Computed values

Calculations on the gas-phase reaction Ru(CO)4(NCMe) → Ru(CO)3(NCMe) + CO (NCMe: acetonitrile) with a collision-limit estimate on PBE0-D3(BJ) (remark: not checked against measurements) yield an upper limit of log10 k∞ (k∞ in s⁻¹) at 200 °C of 5.2, an upper limit of log10 k∞ (k∞ in s⁻¹) at 300 °C of 7.5 and an upper limit of log10 k∞ (k∞ in s⁻¹) at 400 °C of 9.2.
Calculations on the fcc Cu(111) / Al-terminated θ-CuAl2(110) junction (bottom layer named first, 4:1 surface-cell coincidence, residual strain ≤ 2.7%, close-packed rows at 28° to those of the preceding crystal) with LAK + Landauer transport (remark: the same calculation in r2SCAN missed its lab check on sharp joins of pure metals; an idealized interface; may not be converged) yield a specific resistance of 0.726 fΩ m², a ⟨R⟩ for electrons impinging from the bottom Cu lead of 48.8 %, an average reflection probability of electrons arriving from the overlying CuAl2 of 34.7 % and a Landauer conductance per unit cross-sectional area of 0.5750 ×10¹⁵ S/m².
With transition-state theory on optB88-vdW//r2SCAN+rVV10 (no better than guessing on published processes), we obtain for the initial uptake of bis(ethylbenzene)molybdenum after the inhibitor 3-hexyne (100 Pa; a layer with a one-molecule gap in each cell wherever it stays) on clean W(110) vs. a-Si3N4 bearing 4.3 NH2/nm² and 4.3 NH/nm² (precursor pressure of 10 Pa) (remark: r2SCAN+rVV10 missed its lab check on sticking probabilities; first steps on ideal surfaces, not a film's selectivity; one patch of a glass that a learned potential made; the slab has a lower form; this approach missed its lab check on selectivity; uptake on Si3N4 is rough; uptake on W(110) is rough) a lg of the substrate-to-substrate uptake rate ratio, W(110) divided by Si3N4, T = 150 °C of 13.9, a lg of the substrate-to-substrate uptake rate ratio, W(110) divided by Si3N4, T = 250 °C of 11.3 and a lg of the substrate-to-substrate uptake rate ratio, W(110) divided by Si3N4, T = 350 °C of 9.5.
With rev-vdW-DF2//r2SCAN+rVV10, we obtain for the reaction Hf(NEtMe)4 → C12H31HfN4* + H* (by C-H scission; Hf(NEtMe)4 = tetrakis(ethylmethylamido)hafnium) at a full inhibitor layer of acetylacetone (enol) (bound by Hacac → C5H7O2* + ½ H2; 2.7 per nm²) on bare W(110) (1.48 nm² cell) (remark: not checked against measurements) an apparent activation energy relative to the separated reactants of 1.41 eV, an activation energy from the adsorbed state of 2.15 eV and a TS energy on the inhibited surface relative to that on the uninhibited surface, each at its best site of 4.23 eV.
Calculations on SiClF adsorbed on the Si-terminated TaSi2(10-12) surface with r2SCAN+rVV10//rev-vdW-DF2 (remark: the same calculation in rev-vdW-DF2 missed its lab check) yield a ΔE_form (ref. HF(g), SiH4(g), HCl(g), H2(g)) of -2.58 eV.
With DFT-LDA, we obtain for Sc-doped polar orthorhombic ZrO2 (Pca2₁) with Sc on 6.25% of cation sites and charge-compensating vacancies on 1.56% of O sites (coherent with the (001) plane of the polar phase at -2% biaxial strain, in its own most stable orientation, one SQS supercell (Zr30Sc2O63)) (remark: not checked against measurements) a calculated E_gap (counting any defect levels) of 3.4 eV.
Calculations on the reaction O-H* + MoO2Br2 → O-MoO2Br* + HBr at a full inhibitor layer of bis(dimethylamino)dimethylsilane (bound by SiMe2(NMe2)2 + H* → SiC4H12N* + C2H7N; 2.1 per nm²), less one molecule per cell, on amorphous SiO2 with 4.1 OH per nm² (1.45 nm² cell, gas at 10 Pa) with transition-state theory on optB88-vdW//r2SCAN+rVV10 (remark: not checked against measurements; a higher saddle may lie on the way; an unconfirmed saddle; one patch of a glass that a learned potential made; the reference layer relaxed to a lower form; the slab has a lower form; with estimated vibrations) yield a log10 of the net rate per site in s⁻¹ at 250 °C, ignoring competing reactions of -0.1, a log10 of the net rate per site in s⁻¹ at 400 °C, ignoring competing reactions of -0.4 and a log10 of the net rate per site in s⁻¹ at 550 °C, ignoring competing reactions of -0.5.
Calculations on yttrium on the tantalum site (Y_Ta) in ferroelectric lithium metatantalate (R3c) with DD-RSH-CAM yield a r_min(Y–O), charge state q = +4 of 2.07 Å, an off-centre displacement of the Y atom at charge +4 of 0.34 Å, a r_min(Y–O), charge state q = +3 of 2.08 Å, an off-centre displacement of the Y atom at charge +3 of 0.16 Å, a r_min(Y–O), charge state q = +2 of 2.09 Å and an off-centre displacement of the Y atom at charge +2 of 0.11 Å.